DFT results

Compound & Space group & System & Method & Remark & Result & measured \\
\hline
ordered Hf0.75Zr0.25N & Pm-3m & - & DFT (LDA) & - & density of states within about 0.2 eV of the Fermi level 0.302 states/eV per atom; shear modulus (Hill average) 179.7 GPa; Young's modulus (Hill average) 449.8 GPa; elastic constant C11 683.3 GPa; elastic constant C12 111.7 GPa; elastic constant C44 130.4 GPa & - \\
V2OSeI2 & P4mm & - & DFT (LDA) & - & density of states within about 0.2 eV of the Fermi level 0.992 states/eV per atom; spin polarisation near the Fermi level 18.34 %; largest spin moment on one atom 1.558 μB & - \\
LaAg & Pm-3m & - & DFT-PBEsol & - & density of states within about 0.2 eV of the Fermi level 1.054 states/eV per atom; mean Fermi velocity 4.753 10⁵ m/s; melting point 1134 K & melting point 886 °C (congruent) \\
C3Si5 & Amm2 & - & DFT-PBE & - & density of states within about 0.2 eV of the Fermi level 0.243 states/eV per atom & - \\
PtWSe4 & P2/m & - & r2SCAN+rVV10 & - & density of states within about 0.2 eV of the Fermi level 0.496 states/eV per atom & - \\
Tl2SbBi & P4/mmm & using the In2SbBi cell parameters & LAK & - & density of states within about 0.2 eV of the Fermi level 0.433 states/eV per atom & - \\
TaMoS3Se & P3m1 & +0.8% biaxial strain in the (0001) plane & rev-vdW-DF2 & - & density of states within about 0.2 eV of the Fermi level 0.422 states/eV per atom; energy relative to the unstrained cell 1.718 meV/atom; mean in-plane stress, positive in tension 1.935 GPa & - \\
CuNiSeTe & R3m & pressurized to 12 GPa & DFT-PBE & - & density of states within about 0.2 eV of the Fermi level 0.568 states/eV per atom; mean Fermi velocity 5.882 10⁵ m/s & - \\
CuSnO2 & P4mm & - & vdW-DF-cx & doubtful: it relaxed to a cell whose proportions differ from the given one's by over 8% & density of states within about 0.2 eV of the Fermi level 0.482 states/eV per atom; mean Fermi velocity 3.227 10⁵ m/s & - \\
ThIr2Si2 & P4/nmm & (001) biaxial strain, ε = -1.5% & rev-vdW-DF2 & doubtful & density of states within about 0.2 eV of the Fermi level 0.514 states/eV per atom & - \\
ordered Hf0.5Zr0.5 & P-6m2 & pressurized to 4.5 GPa & DFT-r2SCAN & - & density of states within about 0.2 eV of the Fermi level 0.740 states/eV per atom & - \\
CaBAs & C2/m & (001) biaxial strain, ε = -3.6% & DFT-r2SCAN & - & density of states within about 0.2 eV of the Fermi level 0.603 states/eV per atom; energy relative to the unstrained cell 12.74 meV/atom; mean in-plane stress, positive in tension -2.835 GPa & - \\
MnFe3Ni4 & P2/m & - & DFT-PBEsol & - & density of states within about 0.2 eV of the Fermi level 0.942 states/eV per atom; spin polarisation near the Fermi level 10.82 %; largest spin moment on one atom 2.508 μB & - \\
CoNi3Si4 & Pm & (100) biaxial strain, ε = +3% & optB88-vdW & - & density of states within about 0.2 eV of the Fermi level 0.299 states/eV per atom & - \\
Ti2GaP3 & P-6m2 & - & DFT (LDA) & doubtful & density of states within about 0.2 eV of the Fermi level 0.334 states/eV per atom & - \\
LaGa2Al2 & I4/mmm & - & PW91 & - & density of states within about 0.2 eV of the Fermi level 0.418 states/eV per atom & - \\
Ag2InSbO5 & P4mm & - & DFT-PBEsol & - & density of states within about 0.2 eV of the Fermi level 0.525 states/eV per atom & - \\
LaBiFe2O6 & R3 & ferromagnetic order & DFT-PBEsol & - & density of states within about 0.2 eV of the Fermi level 0.424 states/eV per atom; spin polarisation near the Fermi level -99.64 %; largest spin moment on one atom 3.251 μB & - \\
IrSi & P213 & on the lattice of NiSi & DFT-PBE & doubtful & density of states within about 0.2 eV of the Fermi level 0.064 states/eV per atom & - \\
Ni2InBi & Immm & - & DFT-PBEsol & - & density of states within about 0.2 eV of the Fermi level 0.652 states/eV per atom; mean Fermi velocity 5.227 10⁵ m/s & - \\
CaHfCd6 & P4/mmm & uniaxial ε_[100] = +1.6%, ε_⊥ = 0 & RPBE & - & density of states within about 0.2 eV of the Fermi level 0.594 states/eV per atom & - \\
Hf4ZrCN4 & R3m & +1.2% strain applied along the [1-100] axis & DFT-PBE & - & density of states within about 0.2 eV of the Fermi level 0.309 states/eV per atom; energy relative to the unstrained cell 1.817 meV/atom; uniaxial stress, positive in tension 4.175 GPa & - \\
Li2CuBi & Fm-3m & at 4 GPa & DFT (LDA) & - & density of states within about 0.2 eV of the Fermi level 0.310 states/eV per atom; mean Fermi velocity 7.680 10⁵ m/s & - \\
Cr2FeRuN & P4/mmm & - & r2SCAN+rVV10 & - & density of states within about 0.2 eV of the Fermi level 1.108 states/eV per atom & - \\